Calculated properties

Compound; Method; Remark; Thermodynamic threshold (T = 0 K) [eV]
gas-phase ion-pair formation e⁻ + BH(NHMe)2 → BH(NHMe)⁻ + NHMe⁺ (rearranged) + e⁻; ωB97M-V//ωB97X-D3(BJ); not checked against measurements; 11.25
Cl⁻ formation from gaseous NClBr2 by electron-induced ion-pair dissociation, leaving NBr2⁺; PBE0-D3(BJ)//ωB97X-D3(BJ); not checked against measurements; 7.62